Calculated properties

OH-terminated amorphous InGaZnO$_{4}$ (6.9 OH nm⁻²), intact adsorbed WF6, at a coverage of 0.86/nm² by r2SCAN on r2SCAN+rVV10 geometries (remark: one small patch, and a learned potential made the glass; the surface is metastable, as it has a lower form; a bond of the surface opens) -> shift of the vacuum level by the adsorbate (relative to the adsorbate-free surface) 1.14 eV
pristine C54 TiSi$_{2}$(001), surface Si atom (bonded to Si and 3 Ti, and to N of the adsorbate; level with the adsorbate-free surface's top heavy atom; one of 2 alike) beside intact adsorbed NO, at a coverage of 0.64/nm² by r2SCAN+rVV10 (remark: the thin slab distorts; the surface is metastable, as it has a lower form; at best metastable, as a reacted form is lower) -> bond length Si-Si 2.56 Å, shortest bond length Si-Ti 2.60 Å, longest bond length Si-Ti 2.83 Å, bond length Si-N (to the adsorbate) 1.88 Å
Cl substituting for Se in free-standing monolayer 2H-MoSe$_{2}$ by rev-vdW-DF2 (remark: such values missed their lab check) -> transition level above valence band (+1/0) 1.02 eV, transition level below conduction band (+1/0) 0.48 eV, transition level relative to the vacuum level (+1/0) -4.52 eV, transition level above valence band (0/-1) 1.70 eV, transition level below conduction band (0/-1) -0.21 eV, transition level relative to the vacuum level (0/-1) -3.83 eV
clean NiAl(110), C atom (bonded to 2 H, O and C) of intact adsorbed EtOH, at a coverage of 1.08/nm² by RPBE ΔSCF on r2SCAN+rVV10 geometries (remark: its lab check passed, but had no case like this; the hole is probably overscreened in this small cell) -> core-level C 1s binding energy (from the Fermi level, calibrated to one measured line) 286.93 eV
gaseous TiCl2(NEt2)⁺, singlet, rearranged, cation of: dichloro(diethylamido)titanium by ωB97X-D3(BJ) -> Hirshfeld charge on the Ti atom 0.59 e, least positive Hirshfeld charge on one Cl atom -0.08 e, most positive Hirshfeld charge on one Cl atom -0.05 e
clean Ir(111) surface, Mo atom (in C4MoO4; bonded to 4 C, and to 3 Ir of the surface) of reacted Mo(CO)6 (split into C4MoO4 (on Ir) and 2 × CO (on Ir)), at a coverage of 0.98/nm² by r2SCAN ΔSCF on r2SCAN+rVV10 geometries (remark: not checked against measurements; other products may be lower; less sure for a transition metal in a compound) -> core-level Mo 3d5/2 binding-energy shift (relative to Mo bonded to 6 C in gaseous hexacarbonylmolybdenum, after adding the adsorbate-free surface's work function) -1.76 eV, initial-state part of the Mo 3d5/2 shift (relative to Mo bonded to 6 C in gaseous hexacarbonylmolybdenum, after adding the adsorbate-free surface's work function) 0.79 eV, final-state (screening) part of the Mo 3d5/2 shift (relative to Mo bonded to 6 C in gaseous hexacarbonylmolybdenum, after adding the adsorbate-free surface's work function) -2.55 eV
one He atom on free-standing graphene with a Stone-Wales defect by transition-state theory on RPBE-D3(0) on r2SCAN+rVV10 geometries (remark: not checked against measurements; rough, by a factor of ten or more; no tunnelling) -> log10 of the rate of crossing the barrier through the sheet in s⁻¹ (per opening, from the gas at 1 bar, 25 °C) -88.8, log10 of the rate of crossing the barrier through the sheet in s⁻¹ (per opening, from the gas at 1 bar, 400 °C) -35.7
bare monoclinic HfO2(-111), reaction HfCl4 → HfCl3* + Cl* (dissociative adsorption), 1.31 nm² cell by transition-state theory on HSE06-D3(BJ)//r2SCAN+rVV10 (remark: r2SCAN+rVV10 missed its lab check on barriers; a lower path may exist) -> log10 of the rate constant of crossing the barrier in s⁻¹ (from the adsorbed state, 100 °C) 2.0, log10 of the rate constant of crossing the barrier in s⁻¹ (from the adsorbed state, 200 °C) 4.2, log10 of the rate constant of crossing the barrier in s⁻¹ (from the adsorbed state, 300 °C) 5.7, log10 of the rate constant of crossing the barrier in s⁻¹ (from the adsorbed state, 400 °C) 6.7
reaction of [VO$_{2}$Cl(OH)]⁻ with Cl⁻ and H⁺ in water to give [VO$_{2}$Cl$_{2}$]⁻ and H$_{2}$O by PBE0-D3(BJ)/SMD//B3LYP-D4 with 12 explicit outer waters (remark: not checked against measurements, and ωB97M-V/SMD's mean absolute error on binding constants is 1.8 log units) -> log10 of the equilibrium constant at 25 °C -4.7
AlMeCl2 adsorbed on bare Mo(110), not dissociated, surface concentration 0.89E14 cm-2 by vdW-DF2 (remark: at best metastable, as a reacted form is lower in r2SCAN+rVV10) -> shortest bond from adsorbate Al to surface Mo 2.70 Å
protonolysis reaction Ga(CH$_{3}$)$_{3}$(g) + CH$_{3}$OH(g) → Ga(CH$_{3}$O)(CH$_{3}$)$_{2}$(g) + CH$_{4}$(g) by ωB97X-D3(BJ) -> Ga-C distance (reacting bond in the first reactant) 1.97 Å, Ga-C Mayer bond order (reacting bond in the first reactant) 1.03, Hirshfeld charge on the Ga in the first reactant 0.52 e, H-O distance (reacting bond in the second reactant) 0.96 Å, H-O Mayer bond order (reacting bond in the second reactant) 0.98
amorphous SiO$_{2}$ surface with an OH density of 4.1 nm⁻², reaction O-H* + HfCl4 → O-HfCl3* + HCl at a full inhibitor layer of methanesulfonic acid (bound by MeSO3H + OH* → CH3SO3* + H2O; 3.4 per nm²), 1.45 nm² surface unit cell by r2SCAN+rVV10 (remark: one patch of a glass that a learned potential made; the slab has a lower form) -> Bader charge of the reacting O atom at the transition state -1.54 e, Bader charge of the reacting H atom at the transition state 0.40 e, Bader charge of the reacting Hf atom at the transition state 2.55 e, Bader charge of the reacting Cl atom at the transition state -0.38 e